VAu$_{2}$/SiGe(001) interface by DFT-r2SCAN → interface energy E$_{int}$ 0.76 J/m2
Hf$_{2}$Ga$_{3}$/AlGaN$_{2}$(000-1) interface by DFT-r2SCAN → interface energy E$_{int}$ 0.27 J/m2
Gd/F-terminated diamond(111) interface by DFT-r2SCAN → interface energy E$_{int}$ -6.41 J/m2
Tb/InAs(001) interface by DFT-r2SCAN → interface energy E$_{int}$ -2.96 J/m2
ScIr on AlGaN2(10-10) by DFT-r2SCAN → interface energy E$_{int}$ 0.56 J/m2
ScRu/GaN(0001) interface by DFT-r2SCAN → interface energy E$_{int}$ 0.90 J/m2
CaBi$_{2}$/3C-SiC(001) interface by DFT-r2SCAN → interface energy E$_{int}$ 1.39 J/m2
Ni$_{2}$Ga$_{3}$/GaAs(001) interface by DFT-r2SCAN → interface energy E$_{int}$ 1.10 J/m2
PtCoO2 on ZnS(110) by DFT-r2SCAN → interface energy E$_{int}$ -0.71 J/m2
PtCoO$_{2}$/Ga$_{2}$AsP(001) interface by DFT-r2SCAN → interface energy E$_{int}$ -1.71 J/m2
PdCoO$_{2}$/CdS(000-1) interface by DFT-r2SCAN → interface energy E$_{int}$ -1.26 J/m2
C$_{49}$-TiSi$_{2}$/ZnO(000-1) interface by DFT-r2SCAN → interface energy E$_{int}$ -1.07 J/m2
ScNi2Ga on InAlP2(001) by DFT-r2SCAN → interface energy E$_{int}$ -0.25 J/m2
CoAl/ZnO(0001) interface by DFT-r2SCAN → interface energy E$_{int}$ -1.81 J/m2
Hf$_{3}$Si$_{2}$/Si(111) interface, with Ga segregation by DFT-r2SCAN → interface energy E$_{int}$ 1.00 J/m2
YRh2 on GaN(000-1) by DFT-r2SCAN → interface energy E$_{int}$ 0.82 J/m2
LaB$_{6}$/6H-SiC(0001) interface by DFT-r2SCAN → interface energy E$_{int}$ 2.94 J/m2
RuZn$_{3}$/ZnO(0001) interface by DFT-r2SCAN → interface energy E$_{int}$ 1.19 J/m2
Pt$_{7}$Cu/c-BN(001) interface by DFT-r2SCAN → interface energy E$_{int}$ 3.97 J/m2
Ta2C on diamond(111) by DFT-r2SCAN → interface energy E$_{int}$ 4.24 J/m2
VPt$_{3}$/CdSe(000-1) interface by DFT-r2SCAN → interface energy E$_{int}$ 1.04 J/m2
Sn4As3 on ZnO(0001) by DFT-r2SCAN → interface energy E$_{int}$ 1.17 J/m2
YIn$_{3}$/H-terminated diamond(111) interface by DFT-r2SCAN → interface energy E$_{int}$ -0.28 J/m2
Er/InAlP$_{2}$(001) interface by DFT-r2SCAN → interface energy E$_{int}$ -2.62 J/m2